First-principles data

PBEsol ΔSCF on r²SCAN+rVV10 geometries predicts that a C atom (in C3H9Si; bonded to 3 H and Si; one of 3 alike) of the adsorbed product of the step O-H* + SiMe3(NMe2) → O-SiMe3* + HNMe2 on α-quartz SiO2(10-10) with 7.6 vicinal silanols per nm² (coverage = 0.76/nm2) (remark: its lab check passed, but had no case like this; the product may have lower forms) has a binding energy E_b of the carbon 1s level with respect to the vacuum level of the surface without adsorbates (calibrated to one measured line) of 289.51 eV.